Computed values

- gas-phase ligand exchange between TiI4 and SiH2Cl2 to form TiHI3 and SiHCl2I: PBE0-D3(BJ)//ωB97X-D3(BJ) (remark: not checked against measurements) reaction enthalpy ΔH<sub>r</sub> (298 K) 97.1 kJ/mol
- benzotriazole adsorbed on bare Cu(111), molecular adsorption, coverage 1.14 nm⁻²: rev-vdW-DF2 (remark: the same calculation in r2SCAN+rVV10 missed its lab check) adsorption energy (negative if bound) -0.85 eV
- B-doped wurtzite Ga<sub>0.75</sub>Sc<sub>0.25</sub>N with B on 12.5% of cation sites, fully relaxed, one Ga<sub>30</sub>Sc<sub>12</sub>B<sub>6</sub>N<sub>48</sub> SQS, lowest unconstrained polarization switching pathway found for 48 f.u.: DFT-r2SCAN (remark: not checked against measurements) switching barrier E<sub>b</sub> 62.1 meV per formula unit
- pristine RuAl(110), C atom (bonded to 2 O and C, and to Ru of the surface) of intact adsorbed acetic acid, adsorbed at an areal density of 1.00/nm²: RPBE ΔSCF on r2SCAN+rVV10 geometries (remark: its lab check passed, but had no case like this) Fermi-referenced C 1s XPS binding energy calibrated to a single measured peak 286.81 eV
- SiCl<sub>4</sub> adsorbed on bare tetragonal SrTiO<sub>3</sub>(001) with TiO<sub>2</sub> termination, coverage 0.83 per nm², reacted: split into SiCl2 (on O and Ti) and 2 × Cl (on Ti), 2 Si-Cl bonds opened: r2SCAN+rVV10 (remark: not checked against measurements; the real surface's reconstruction is left out; other products may be lower) energy change on reactive adsorption of the gas-phase molecule (negative if exothermic) -3.35 eV
- amorphous indium gallium zinc oxide with an atomic ratio of In:Ga:Zn = 3:2:1, In atom (neighbours O at 2.08, 2.09, 2.12, 2.16 and 2.17 Å; nearest metal In at 3.28 Å; 4.8 Å from the defect) at an O vacancy (charge +1; the missing O was bonded to 3 In; nearest metals In at 2.1 Å, In at 2.4 Å, In at 3.2 Å, In at 3.3 Å and Ga at 3.5 Å): DFT-r2SCAN (remark: not checked against measurements; a learned potential made the glass; it may ionize in a larger cell; this method's Ga and In couplings were 30 to 70% too small in two measured radicals; the isotropic part lacks core polarization; this form is never the stable one in HSE06) ¹¹⁵In hyperfine tensor average (A<sub>xx</sub> + A<sub>yy</sub> + A<sub>zz</sub>)/3 288 MHz, ¹¹⁵In hyperfine coupling tensor principal component (smallest in magnitude) 285 MHz, ¹¹⁵In hyperfine coupling tensor principal component (intermediate in magnitude) 286 MHz, largest-magnitude eigenvalue of the In-115 hyperfine matrix 294 MHz
- L12 Al<sub>3</sub>Sc, Mo at the Sc position (MoSc): DFT-PBEsol (remark: not checked against measurements) change in defect formation energy at -1.5% volumetric strain under hydrostatic deformation -86 meV, change in defect formation energy at +1.5% volumetric strain under hydrostatic deformation 84 meV, change in defect formation energy at -2% biaxial strain in the (001) plane -203 meV, change in defect formation energy at +2% biaxial strain in the (001) plane 152 meV, ΔE<sub>f</sub> at -1% strain under uniaxial stress along [100] -40 meV, ΔE<sub>f</sub> at +1% strain under uniaxial stress along [100] 32 meV
- amorphous indium gallium zinc oxide with an atomic ratio of In:Ga:Zn = 2:2:1, quenched structure 5, no defects: r2SCAN ΔSCF (remark: such values missed their lab check; a learned potential made the glass) shift in mean XPS binding energy difference (O 1s − In 3d), referenced to crystalline In<sub>2</sub>O<sub>3</sub> -0.02 eV, change in mean [BE(O 1s) − BE(Ga 2p)] vs. crystalline β-Ga<sub>2</sub>O<sub>3</sub> -0.30 eV, shift in mean XPS binding energy difference (O 1s − Zn 2p), referenced to crystalline ZnO -0.47 eV
- isolated neutral Sn–Sn atom pair, ΔE = E<sub>pair</sub> − ΣE_atom, lowest electronic state identified: scalar-relativistic Hartree-Fock (remark: not checked against measurements) V(r = 0.35 Å) 9300.4 eV, V(r = 0.4 Å) 6477.2 eV, V(r = 0.45 Å) 4716.1 eV, V(r = 0.5 Å) 3517.0 eV, V(r = 0.6 Å) 2006.0 eV, V(r = 0.7 Å) 1168.1 eV
- CH<sub>3</sub>C(O)<sub>2</sub>CHC(CH<sub>3</sub>)O_ads on iridium (211): rev-vdW-DF2 d(C_ads–Ir_surf), shortest 2.12 Å, d(O_ads–Ir_surf), shortest 1.95 Å, r<sub>max</sub>(C–C), adsorbate-internal bonds 1.54 Å, longest intra-adsorbate C-O bond length 1.43 Å
- HfO<sub>2</sub>(-111) (monoclinic, fluorinated surface, 18.3 F/nm²), ligand transfer F* + BCl3 → Cl* + BFCl2, which hands Cl to a top Hf atom (originally bonded to 5 F and 3 O), simulation cell with a 1.31 nm² cross-section parallel to the surface: rev-vdW-DF2//r2SCAN+rVV10 (remark: not checked against measurements; a surface atom is also pulled from its site; the starting site has a lower form; the surface is metastable, as it has a lower form) final-state energy before desorption, relative to the separated reactants -0.23 eV
- amorphous indium gallium zinc oxide with an atomic ratio of In:Ga:Zn = 5:1:3, In atom (bonded to 5 O; to 6 O without the defect; 2.33 Å from the defect) at an O vacancy (charge +2; the missing O was bonded to 2 In, 1 Ga and 1 Zn; nearest metals In at 2.3 Å, In at 2.3 Å, Zn at 2.5 Å, Ga at 2.9 Å and In at 3.3 Å): LAK on r2SCAN geometries (remark: such values missed their lab check, which had only other elements; a learned potential made the glass; the structure isn't a minimum in HSE06; includes a lasting rearrangement of the glass) indium-115 quadrupolar coupling C_Q 214 MHz